compound & symmetry & system & theory & remark & result \\
\hline
first intermediate in the aqueous cleavage of the Si-Si bond of Si(OH)3-SiH2F (a cluster model of silicon) by HF & - & 3 further explicit waters, etchant at 1 mol/L, associative path; at this point: adduct & B3LYP-D4/C-PCM & - & length of the Si–Si bond to the leaving group 2.342 Å; new Si–F bond length 1.777 Å; bond angle between the newly attached and departing groups 82 ° \\
cubic GaAs & F$\bar{4}$3m, cubic & C_Ga at the Ga core of the Frank partial bounding an intrinsic stacking fault, Burgers vector 1/3⟨111⟩, line along ⟨110⟩, fault plane (111), lowest core structure found, one defect per 16.0 Å of line & r2SCAN meta-GGA & this method missed its lab check in Si; includes the potential of a charged line, which depends on the cell & defect–dislocation binding energy at midgap E$_{F}$, q = -1 at the core and q = +1 in the bulk, positive for attraction 1.83 eV; defect–dislocation interaction energy at defect charge q = +1, with attraction counted as positive 1.40 eV; defect–dislocation interaction energy at defect charge q = -1, with attraction counted as positive 2.72 eV \\
wurtzite GaN & - & Mn-B pair ($\mathrm{Mn_{Ga}}$–$\mathrm{B_{Ga}}$), charge -1, C1 symmetry, local vibrational mode: the 6th highest of 7, in a phonon gap & r2SCAN meta-GGA & its lab check passed, but had no case like this & ¹¹B→¹⁰B isotope shift of the harmonic frequency for the defect's B atom 4.7 cm-1 \\
anatase TiO$_{2}$ (101) (bulk I41/amd, free-standing slab, 6 cation layers) & - & 2×1 cell, bare, doped with 1 Sr for Ti and 1 O vacancy per 39 Å² cell, dopants in the outermost cation layer & r2SCAN on r2SCAN+rVV10 geometries & not checked against measurements; includes a lasting rearrangement of the host & solution energy (taking up rock-salt SrO and giving off rutile TiO2) -0.038 eV per Sr; Δ(E$_{vac}$,near − E$_{vac}$,far) on doping (faces near to and far from the dopants) -2.03 eV \\
diffusion of N along the Rh(111)–TaN(0001) coincidence boundary, with Ta-terminated WC-type TaN & - & matched at 16:13 surface cells, rotated by 13.9°, TaN strained by 1.5% and 1.5% & r2SCAN meta-GGA & this method missed its lab check; an idealized interface & diffusion activation energy along [$\bar{1}$01], including any defect formation 2.13 eV; diffusion activation energy along [1$\bar{2}$1], including any defect formation 2.13 eV; activation energy difference relative to bulk diffusion, along the easiest direction 0.90 eV; effective boundary activation energy with segregation, Q$_{gb}$ + E$_{seg}$, minus the bulk activation energy (lowest-Q direction) -1.44 eV \\
decomposition of surface-bound SiHI$_{3}$ to surface-bound SiI$_{3}$ and H on Si-terminated ZrSi$_{2}$(021) (c < a < b) & - & - & harmonic transition-state theory on r2SCAN+rVV10//rev-vdW-DF2 & the same calculation in rev-vdW-DF2 missed its lab check on barriers; the path may rise further; only an estimate, as no saddle converged & log10 of the forward rate coefficient in s⁻¹ at 200 °C 11.4; log10 of the forward rate coefficient in s⁻¹ at 300 °C 11.6; log10 of the forward rate coefficient in s⁻¹ at 400 °C 11.7; log10(k$_{rev}$/s⁻¹) at 300 °C, per site at unit coverages -1.5; common logarithm of the reaction probability per molecule striking the surface from the gas at 300 °C -0.2 \\
amorphous In-Ga-Zn oxide (In:Ga:Zn = 1:3:2) & - & Zn atom (neighbours O at 1.95, 1.97 and 2.01 Å; H at 1.72 Å; nearest metal Zn at 2.89 Å; 1.7 Å from the defect) at an O vacancy holding two H (charge 0; as two H on metals; the missing O was bonded to 1 Ga and 3 Zn; nearest metals Zn at 1.7 Å, Zn at 2.0 Å, Ga at 2.3 Å, Zn at 2.9 Å and Ga at 3.2 Å) & HSE06 on r2SCAN geometries & such values missed their lab check; a learned potential made the glass & C_Q(⁶⁷Zn) -12.7 MHz; η (EFG) 0.12 \\
gaseous SiH2(OiPr) & - & name: dihydrido(isopropoxo)silicon & binary-encounter-Bethe (BEB) theory on Hartree-Fock orbitals with an ωB97M-V threshold & this method missed its lab check & maximum total electron-impact ionization cross section 13.0 Å² \\
α-cristobalite SiO2(101) with 4.9 single silanols per nm² & - & band of the O-H stretch of weakly hydrogen-bonded OH bonded to Si (the lower in wavenumber of 2 such; 2 modes per cell) at the reacting site before the step O-H* + SiMe2(NMe2)2 → O-SiMe(NMe2)2* + CH4, 1.6 nm² cell & r2SCAN+rVV10 & not checked against measurements & infrared intensity I$_{⊥}$ (per cell, field perpendicular to the surface plane) 35 km/mol \\
short-circuited Mo(110)/Hf$_{0.5}$Zr$_{0.5}$O$_{2}$(001)/Mo(110) capacitor with a polar Pca2_1 film & - & 8 cation planes thick, ordered alloy, bcc Mo strained to fit the film, single domain, polarization counted from cubic fluorite, with Sn in place of all the outermost cations at its top interface, polarized toward the top interface, planes counted from the interface that the polarization points away from & r2SCAN+rVV10 & not checked against measurements; an interface reacted & plane-resolved DOS at E = E$_{F}$ in cation plane no. 1 0.089 per eV per cation; plane-resolved DOS at E = E$_{F}$ in cation plane no. 2 0.0046 per eV per cation; plane-resolved DOS at E = E$_{F}$ in cation plane no. 3 0.00025 per eV per cation; plane-resolved DOS at E = E$_{F}$ in cation plane no. 4 2.7e-05 per eV per cation; plane-resolved DOS at E = E$_{F}$ in cation plane no. 5 0.00017 per eV per cation; plane-resolved DOS at E = E$_{F}$ in cation plane no. 6 0.0017 per eV per cation \\
the reaction SiHCl3* → SiHCl2* + Cl* on Si-terminated TaSi2(10-12) precovered with 11.8 Si per nm² & - & 1.53 nm² cell & harmonic transition-state theory on optB88-vdW//rev-vdW-DF2 & the same calculation in rev-vdW-DF2 missed its lab check on clean surfaces' barriers & log10 of the forward rate coefficient in s⁻¹ at 200 °C 5.9; log10 of the forward rate coefficient in s⁻¹ at 300 °C 7.0; log10 of the forward rate coefficient in s⁻¹ at 400 °C 7.8; log10(k$_{rev}$/s⁻¹) at 300 °C, per site at unit coverages -1.8; common logarithm of the reaction probability per molecule striking the surface from the gas at 300 °C -3.9 \\
cubic diamond (C) & - & substitutional Y ($\mathrm{Y_{C}}$), charge 0, spin 1/2, about Cs symmetry, nucleus: C with 4 C at 1.51 to 1.54 Å, 3.6 Å from the atom with the most spin, mean of 2 alike & PBEsol on HSE06 geometries & - & carbon-13 contact hyperfine coupling 7.74 MHz; dipolar part of the ¹³C hyperfine interaction, (A∥ − A$_{iso}$)/2 1.15 MHz; net unpaired spin inside the atomic Voronoi polyhedron 0.009 electrons \\
hexagonal SiC & P6$_{3}$mc, hexagonal & wurtzite structure, in shear on (0001) along [2-1-10], other stresses relaxed & r2SCAN meta-GGA & - & small-strain shear modulus 166 GPa \\
Pd in bcc Mo at the Σ = 3 symmetric tilt boundary, GB plane (111), rotation axis [1$\bar{1}$0] & - & substituting for Mo 1.9 Å from the boundary plane, one solute atom per 0.69 nm² & r2SCAN meta-GGA & this method missed its lab check & energy change on moving the solute from a substitutional site in bulk Mo to the segregation site -0.66 eV \\
a-In–Ga–Zn–O with cation ratio In:Ga:Zn = 1:4:1 & - & O atom (bonded to 2 Ga and 2 Zn at 1.86 to 2.14 Å), defect-free, quenched sample 6 & HSE06 on r2SCAN geometries & such values missed their lab check; a learned potential made the glass & C_Q (e²qQ/h) of ¹⁷O 3.42 MHz \\
a 6-atom Sb cluster on monolayer MoTe2 & - & lowest form found, unreacted with the surface & HSE06+D3(BJ)//r2SCAN+rVV10 & the same calculation in r2SCAN+rVV10 missed its lab check & per-atom dissociation energy of the supported cluster into isolated adatoms 1.89 eV; cohesive energy per atom of the adsorbed cluster, including its bonding to the surface, vs. free atoms (positive = bound) 2.58 eV; energy to split into supported clusters of 4 and 2 atoms 1.55 eV \\
a-In–Ga–Zn–O with cation ratio In:Ga:Zn = 2:1:1 & - & In atom (neighbours O at 2.12, 2.13, 2.17, 2.17, 2.19 and 2.61 Å; nearest metal Ga at 3.04 Å; 4.5 Å from the defect) at an O vacancy with one H 2.0 Å away (charge 0; as H on metal; the missing O was bonded to 1 In, 1 Ga and 1 Zn; the metals nearest to the vacant site are Ga at 1.7 Å, In at 2.3 Å, Zn at 2.6 Å, Zn at 2.9 Å and Ga at 3.4 Å) & LAK on r2SCAN geometries & not checked against measurements; a learned potential made the glass; the isotropic part lacks core polarization; this form is never the stable one in HSE06 & ¹¹⁵In Fermi contact hyperfine coupling 28.2 MHz; smallest-magnitude principal value of the ¹¹⁵In hyperfine tensor 27.4 MHz; A$_{mid}$(¹¹⁵In) (hyperfine principal value of intermediate magnitude) 27.5 MHz; largest-magnitude eigenvalue of the In-115 hyperfine matrix 29.7 MHz \\
SiH$_{3}$ adsorbed on Nb-precovered (16.9 nm⁻²) Si-terminated NbSi$_{2}$(10$\bar{1}$2) & - & 1.53 nm² cell & RPBE//rev-vdW-DF2 & the same calculation in rev-vdW-DF2 missed its lab check on clean surfaces; the surface itself rearranges; the layer rearranges into a lower form than its reference; an adsorbed state may be short-lived; the layer is metastable & formation energy relative to SiH$_{4}$(g) and H$_{2}$(g) -1.74 eV; ΔE$_{ads}$ relative to the clean surface (positive = weaker adsorption) -1.34 eV \\
bare (100)-oriented silicon surface with asymmetric dimers in a primitive (2×2) pattern & - & N atom (bonded to 2 C and Zr, and to Si of the surface; one of 2 alike) of intact adsorbed Zr(NEtMe)4, coverage 0.42 per nm² & HSE06 ΔSCF on r2SCAN+rVV10 geometries & its lab check passed, but had no case like this; partly dissociated, with a bond stretched by over 18% & N 1s binding energy (referenced to the vacuum level of the adsorbate-free surface, calibrated to one measured line) 404.16 eV \\
hydroxylated monoclinic ZrO2(-111), with 4.5 bridging OH per nm² & - & intact adsorbed CO, coverage 0.75 per nm² & r2SCAN on r2SCAN+rVV10 geometries & - & E$_{vac}$(with adsorbate) − E$_{vac}$(without adsorbate) -0.08 eV \\
Al2SbAs & P-4m2 & Te on Sb's site, an ordered alloy & r2SCAN+rVV10 & - & tellurium Bader net charge at a total defect charge of +1 -1.47 e \\
monoclinic HfO$_{2}$ & - & Li-Sr pair ($\mathrm{Li_{i}}$–$\mathrm{Sr_{Hf}}$), charge 0, spin 1/2, about C1 symmetry, nucleus: Hf with 7 O at 2.02 to 2.70 Å and 1 Li at 2.57 Å, 2.7 Å from the atom with the most spin & HSE06 hybrid DFT & this charge is never the stable one; the isotropic part lacks core polarization & smallest-magnitude principal value of the ¹⁷⁷Hf hyperfine tensor -15.2 MHz; hafnium-177 hyperfine interaction tensor eigenvalue with the middle absolute value -15.8 MHz; largest-magnitude principal value of the ¹⁷⁷Hf hyperfine tensor -16.7 MHz \\
hydroxylated bixbyite In$_{2}$O$_{3}$(111) with 3.4 bridging OH/nm² & - & reaction OH* + EtOH → OEt* + H2O (surface group's replacement), 1.78 nm² cell & r2SCAN+rVV10 & - & formed In-O bond length in the final state (FS) 2.28 Å \\
NiAl & Pm-3m & randomly placed Sn atoms on Al sites, 11.8 per 100 lattice sites, or 24% of the Al sites, atoms at rest, averaged over directions & r2SCAN + Kubo-Greenwood on PBEsol geometries & - & electrical resistivity in the T → 0 limit 9.4 μΩ cm; residual resistivity per unit defect concentration 0.80 μΩ cm per % of sites \\
NH$_{2}$ adlayer on the Al/Cu-terminated (001) surface of η2-CuAl (axis setting b < c < a) & - & 1.23 nm² cell & RPBE//rev-vdW-DF2 & not checked against measurements; at best metastable in rev-vdW-DF2; may be far too high, as forms that rebuild the surface were set aside & integral formation energy per adsorbate at 12.2 nm⁻², NH$_{3}$(g)/H$_{2}$(g) references 0.07 eV \\
bare Ta(110) slab & - & Cl atom (bonded to 3 Ta of the surface) of the adsorbed product of the step HfCl4 → HfCl3* + Cl*, coverage 0.81 per nm² & r2SCAN+rVV10 & the product may have lower forms & shortest Cl–Ta_surf bond distance 2.52 Å; d$_{max}$(Cl–Ta) to the surface 2.75 Å; vertical distance above the highest heavy atom of the adsorbate-free surface 1.8 Å \\
the aqueous cleavage of the Si-H bond of Si(OH)-H on an edge of a ten-atom cage cut from silicon and capped with H, as on a (100) face (a cluster model of silicon) by water (helped by NH3) & - & 3 further explicit waters, etchant at 1 mol/L, an alternative to the lowest path found, associative path & r2SCAN-D4/SMD//B3LYP-D4 & this method missed its lab check & activation free energy at 25 °C (largest rise from the reactants or any earlier minimum) 57.5 kJ mol⁻¹ \\
SiO$_{2}$ on Si$_{0.75}$Ge$_{0.25}$(001) strained to the silicon lattice & - & Si dangling bond (backed by two Si and one Ge, a centre of the Pb family) with added S near the interface, 0.9 Å into the Si0.75Ge0.25 from interface 1 & HSE06 hybrid DFT & one site in one model; a lower structure may be missing; the passivant also bonds to other atoms; the defect moves or rebonds away from this site; this method missed its lab check & thermodynamic charge transition level ε(+1/0) referenced to the Si$_{0.75}$Ge$_{0.25}$ valence band maximum 0.15 eV \\
alpha-Al$_{2}$O$_{3}$ & - & Hf-F pair ($\mathrm{Hf_{Al}}$–$\mathrm{F_{O}}$), in its lowest form at each charge & HSE06 hybrid DFT & the supercell may bias an open shell's anisotropy; its two charges lie on unlike sites or axes; not checked against measurements & defect level E(0/-1) − E$_{v}$, hydrostatic strain with ΔV/V₀ = -1.5% 6.560 eV; defect level E(0/-1) − E$_{v}$, hydrostatic strain with ΔV/V₀ = +1.5% 6.706 eV; ε(0/-1) − E$_{VBM}$ at +2% biaxial (001) strain 6.615 eV; CTL (0/-1) from the valence band edge at -1% strain, [100] uniaxial loading, most favourable orientation 6.550 eV; CTL (0/-1) from the valence band edge at +1% strain, [100] uniaxial loading, most favourable orientation 6.619 eV \\
amorphous Ga-Zn oxide (Ga:Zn = 1:2) & - & Zn atom (neighbours O at 1.92, 1.97, 1.97 and 2.12 Å; nearest metal Ga at 2.79 Å), defect-free, quenched sample 6 & r2SCAN ΔSCF & not checked against measurements; a learned potential made the glass & Zn 2p core-level binding energy shift relative to the Zn average in the defect-free film -0.07 eV \\
a-In–Ga–Zn–O with cation ratio In:Ga:Zn = 4:2:3 & - & O atom (bonded to 3 In and 1 Zn; 3.07 Å from the defect) at an O vacancy holding one H (charge -1; as H on metal; the missing O was bonded to 1 In, 1 Ga and 2 Zn; nearest metals Zn at 1.6 Å, Ga at 1.7 Å, Zn at 2.0 Å, In at 2.6 Å and Zn at 3.2 Å) & HSE06 on r2SCAN geometries & such values missed their lab check; a learned potential made the glass; it may ionize in a larger cell; metals trap two of the electrons, and in HSE06 such forms are almost never as stable as charge +1 & C_Q (e²qQ/h) of ¹⁷O 2.69 MHz \\
reaction Ti(CH3)2Cp2* + H* → Ti(CH3)2(Cp)* + CpH* on N/Ti-terminated TiN(100) & - & - & r2SCAN+rVV10//rev-vdW-DF2 & this method puts whole depositions too far uphill & reaction energy relative to isolated adsorbed species, without coadsorbate interactions -0.81 eV \\